First-principles data

Q: What does r2SCAN+rVV10 give for K3LiCuSiAs3 (P-6)?
A: The volume is 25.2 Å³/atom.

Q: What does PBEsol give for rhombohedral CaTiTaVCo<sub>2</sub>RuSb<sub>4</sub> (R3m)?
A: The net magnetic moment is 0.00 μB/atom.

Task: estimate the Boltzmann transport at a constant relaxation time (r2SCAN's bands fitted to HSE06's, with spin-orbit coupling) result for cubic perovskite cesium cadmium tribromide (temperature: 600, bands: hse06, doping: 21).
Answer: peak power factor with holes at 600 K for 10 fs 50.0 μW/(cm K²), peak power factor with holes at 600 K for 10 fs along the best axis 50.0 μW/(cm K²) and ratio of the best axis's peak power factor with holes at 600 K to the worst axis's at that doping 1.0

Q: What does HSE06 give for tetragonal MgAs<sub>2</sub> (P4<sub>1</sub>2<sub>1</sub>2)?
A: The calculated least direct gap is 1.87 eV.

Q: What does r2SCAN give for Sc2Ti3O9 (Cc)?
A: The net magnetic moment is 0.00 μB/atom.

Q: What does r2SCAN, Reuss's bound at 300 K give for rhombohedral LuCuO<sub>2</sub> (R-3m)?
A: The Reuss bulk modulus at 300 K by r2SCAN is 128.9 GPa.

Q: What does r2SCAN give for trigonal Sc<sub>7</sub>Ge<sub>2</sub>N<sub>10</sub> (P-3m1)?
A: The formation energy is -1.52 eV/atom.

Task: estimate the an optimally tuned hybrid (PBE-based) result for tetragonal Cs<sub>5</sub>Ta<sub>2</sub>Nb<sub>3</sub>O<sub>10</sub>F<sub>10</sub> (I4/m).
Answer: tuned share of exact exchange at short range 21.2 % and spread of the Wannier function that it's tuned on 1.21 Å²

Task: estimate the PBEsol result for a (001)-oriented tetragonal Os<sub>4</sub>AlSi<sub>3</sub> surface (P4/mmm).
Answer: work function 4.56 eV

Measurements on Fe3O4 (inverse spinel, Fd-3m) find a refractive index of 2.42.
Q: What does r2SCAN+U give for tetragonal Fe<sub>3</sub>O<sub>4</sub> (triiron tetraoxide) (P4<sub>1</sub>)?
A: The calculated Kane energy of the transition across the least direct gap is 0.00 eV, the calculated height of the onset of absorption above the band gap is 0.10 eV, the birefringence at 589 nm is 0.078 and the refractive index at 589 nm is 2.55.

Q: What does AMSET without the carriers' screening of phonons (r2SCAN's bands fitted to HSE06's, with spin-orbit coupling) give for rhombohedral Cu<sub>3</sub>Au<sub>3</sub>Ta<sub>2</sub>Te<sub>8</sub> (R3m) (temperature: 600, bands: hse06, carriers: electrons, doping: 19)?
A: The Seebeck coefficient with 10¹⁹ electrons per cm³ at 600 K by AMSET is -497 μV/K, the peak power factor with electrons at 600 K by AMSET along the best axis is 17.0 μW/(cm K²), the ratio of the best axis's peak power factor with electrons at 600 K by AMSET to the worst axis's at that doping is 1.3 and the peak figure of merit with electrons at 600 K for an assumed lattice is 0.73.

Experimentally, KNbO3 (Amm2) has a refractive index of 2.3. Experimentally, KNbO3 (orthorhombic, Amm2) has a size of the birefringence of 0.1789 (single crystal, at 532 nm).
Task: estimate the r2SCAN, of the electrons alone, at long wavelengths result for rhombohedral perovskite potassium metaniobate.
Answer: birefringence 0.098 and refractive index 2.207

Task: estimate the r2SCAN+rVV10 result for triclinic LiLa<sub>3</sub>Y<sub>3</sub>Al<sub>3</sub>Se<sub>14</sub> (P1).
Answer: density 5.33 g/cm³, energy above competing phases 11 meV/atom and cohesive energy 5.03 eV/atom

Task: estimate the r2SCAN result for Li3Hf2TaIr2PtGa2Si (Cm).
Answer: shear modulus 84 GPa and Young's modulus 216 GPa

Q: What does r2SCAN+U give for triclinic La<sub>2</sub>Cu<sub>2</sub>O<sub>5</sub> (P-1)?
A: The formation energy is -2.45 eV/atom.

Q: What does PBEsol give for Mo4Ga3Al17 (C2)?
A: The volume is 15.1 Å³/atom.

Q: What does r2SCAN+rVV10 give for rhombohedral CsTaF<sub>6</sub> (caesium hexafluorotantalate) (R-3)?
A: The net magnetic moment is 0.00 μB/atom.

Task: estimate the r2SCAN result for tetragonal ZrNbN (P4/nmm).
Answer: density 7.72 g/cm³, energy above competing phases 20 meV/atom, cohesive energy 6.92 eV/atom and states at Fermi level 0.64 per eV per atom

Task: estimate the r2SCAN result for the (31-42) surface of Hf6WO6N6 (R-3).
Answer: surface energy 1.30 J/m2

Task: estimate the r2SCAN result for cubic NiAlSi (F-43m) (spin-orbit: if heavy).
Answer: phonon-limited resistivity at 300 K along the best direction in r2SCAN, with any correction for spin-orbit coupling 6.75 μΩ cm, ratio of the highest to the lowest resistivity by direction in r2SCAN, with any correction for spin-orbit coupling 1.00, phonon-limited resistivity at 77 K by Ziman's formula in r2SCAN, with any correction for spin-orbit coupling 0.58 μΩ cm, rise of the phonon-limited resistivity with temperature at 300 K in r2SCAN, with any correction for spin-orbit coupling 0.412 % per K, Drude lifetime of the electrons at 300 K in r2SCAN, with any correction for spin-orbit coupling 13.4 fs and plasma energy in r2SCAN, with any correction for spin-orbit coupling 7.36 eV

Task: estimate the Boltzmann equation in r2SCAN, with Mo's mass set to 183.8 result for monoclinic AlMoO<sub>4</sub> (C2/m) (temperature: 300, mass of: Mo, mass: 183.8).
Answer: share of the lattice thermal conductivity that is tunnelling between modes at 300 K by the Boltzmann equation in r2SCAN, with one element's mass changed 2.23 %, share of the heat-carrying phonons' scattering that is by four-phonon collisions at 300 K by the Boltzmann equation in r2SCAN, with one element's mass changed 2.8 %, free path beyond which half of the heat is carried at 300 K by the Boltzmann equation in r2SCAN, with one element's mass changed 54.1 nm, lattice thermal conductivity along a at 300 K by the Boltzmann equation in r2SCAN, with one element's mass changed 19.48 W/(m K), lattice thermal conductivity along b at 300 K by the Boltzmann equation in r2SCAN, with one element's mass changed 34.91 W/(m K) and lattice thermal conductivity along c at 300 K by the Boltzmann equation in r2SCAN, with one element's mass changed 20.49 W/(m K)

Task: estimate the HSE06 result for rhombohedral HgBe<sub>4</sub>Te<sub>4</sub> (R3m).
Answer: calculated band gap 1.37 eV

Task: estimate the HSE06 result for monoclinic LaAlN<sub>2</sub> (P2<sub>1</sub>/c).
Answer: volume 14.7 Å³/atom

Task: estimate the r2SCAN result for Zn3BeSe4 (P-43m).
Answer: Debye mean of the sound speeds 2.89 km/s, highest sound speed in any direction 5.06 km/s, lowest sound speed in any direction 2.11 km/s, acoustic impedance of a polycrystal 24.2 MRayl and least lattice thermal conductivity at 300 K by Cahill's model 0.67 W/(m K)